{"formula": "4H-SiC", "sg": "#186", "case": "Ag atom occupying a Si lattice site, h configuration on the Si sublattice, M(q = +1) = 2 μ_B, M(q = 0) = 3 μ_B", "xc": "DD-r2SCAN", "remark": "such barriers missed their lab check, and real ones can be far lower", "classical thermal barrier for hole capture from the 1D configuration-coordinate model, starting charge state 0 [eV]": 0.06, "activation barrier for capture of a hole at charge 0, Marcus model [eV]": 0.05}
{"formula": "wurtzite AlN", "case": "Cd atom occupying an Al lattice site, total spin moment of 2 μB in the +1 charge state and 1 μB in the 0 charge state", "xc": "r²SCAN", "remark": "such barriers missed their lab check, and real ones can be far lower", "classical thermal barrier for hole capture from the 1D configuration-coordinate model, starting charge state 0 [eV]": 0.08, "activation barrier for capture of a hole at charge 0, Marcus model [eV]": 0.08}